VTaSbTe<sub>6</sub> (space group P1) / r²SCAN+rVV10 / formation energy per atom: -0.32 eV per atom
β-AlAgO<sub>2</sub> / DFT (r2SCAN) / formation energy per atom: -2.10 eV per atom
Sn<sub>2</sub>Ag (space group I4/mcm), non-spin-polarized / r²SCAN+rVV10 / formation energy per atom: 0.11 eV per atom
Pd2C (space group C2/m) / DFT (r2SCAN) / formation energy per atom: 0.08 eV per atom
Ir<sub>2</sub>Ba<sub>2</sub>S<sub>5</sub> (space group P2/c) / DFT (r2SCAN) / formation energy per atom: -1.20 eV per atom
CuF (space group P3121) / DFT (r2SCAN) / formation energy per atom: -1.06 eV per atom
Mn<sub>2</sub>PrGeSi (space group I4mm) / DFT (r2SCAN) / formation energy per atom: -0.62 eV per atom
Cu<sub>3</sub>Co<sub>2</sub> (space group R-3m) / DFT (r2SCAN) / formation energy per atom: 0.06 eV per atom
Ni<sub>4</sub>YPSe<sub>4</sub> (space group P3) / r²SCAN+rVV10 / formation energy per atom: -0.81 eV per atom
ZrCr<sub>2</sub>MgTe<sub>5</sub> (space group Cm) / r²SCAN+rVV10 / formation energy per atom: -0.71 eV per atom
orthorhombic InS / r²SCAN+rVV10 / formation energy per atom: -0.71 eV per atom; vs experimental value: formation enthalpy -138.1 kJ/mol (298.15 K)
AlZnIr<sub>4</sub>Fe<sub>2</sub> (space group P4/mmm) / DFT (r2SCAN) / formation energy per atom: -0.46 eV per atom
Co<sub>2</sub>BaGe<sub>2</sub> (space group I4/mmm) / DFT (r2SCAN) / formation energy per atom: -0.33 eV per atom
Si<sub>8</sub>B<sub>12</sub>P (space group P-1), non-spin-polarized / DFT (r2SCAN) / formation energy per atom: -0.06 eV per atom
SrS<sub>3</sub>O<sub>9</sub> (space group C2) / hybrid DFT (HSE06) / formation energy per atom: -1.67 eV per atom
HoFeC (space group P42/mmc) / DFT (r2SCAN) / formation energy per atom: -0.32 eV per atom
IrBa<sub>4</sub>O<sub>7</sub> (space group C2) / DFT (r2SCAN) / formation energy per atom: -2.35 eV per atom
NaC4O3N2H4Br (space group C2/c) / DFT (r2SCAN) / formation energy per atom: -0.74 eV per atom
ScCa<sub>2</sub>S<sub>3</sub> (space group P-3m1) / DFT (r2SCAN) / formation energy per atom: -2.31 eV per atom
ZnNi3S4 (space group R3m) / r²SCAN+rVV10 / formation energy per atom: -0.46 eV per atom
SnGeAs2 (space group I-42d) / DFT (r2SCAN) / formation energy per atom: 0.16 eV per atom
Hf<sub>3</sub>BN<sub>5</sub> (space group P2/m) / DFT (r2SCAN) / formation energy per atom: -1.65 eV per atom
VF<sub>2</sub> (space group P-3m1) / r²SCAN+rVV10 / formation energy per atom: -2.95 eV per atom
Mo<sub>2</sub>WN (space group C2/m) / DFT (r2SCAN) / formation energy per atom: -0.22 eV per atom
Zn<sub>3</sub>Cu<sub>2</sub>Os (space group Cmmm) / DFT (r2SCAN) / formation energy per atom: 0.03 eV per atom
NiZnSb<sub>2</sub>O<sub>5</sub> (space group P1) / r²SCAN+U+rVV10 / formation energy per atom: -1.43 eV per atom
LaScB<sub>6</sub>H<sub>24</sub> (space group R32) / r²SCANh / formation energy per atom: -0.31 eV per atom
SiO<sub>4</sub>S (space group Pmc2<sub>1</sub>) / r²SCAN+rVV10 / formation energy per atom: -1.93 eV per atom
IrIn<sub>2</sub>O<sub>5</sub> (space group P-1), non-spin-polarized / DFT (r2SCAN) / formation energy per atom: -1.32 eV per atom
Fe<sub>3</sub>Li<sub>2</sub>O<sub>5</sub> (space group Pnna) / r²SCAN+U / formation energy per atom: -1.81 eV per atom
RuMg<sub>3</sub>O<sub>5</sub> (space group Cmc2<sub>1</sub>) / DFT (r2SCAN) / formation energy per atom: -2.29 eV per atom
BiPb<sub>3</sub>Pd<sub>5</sub>CoSe<sub>4</sub> (space group P1) / DFT (r2SCAN) / formation energy per atom: -0.38 eV per atom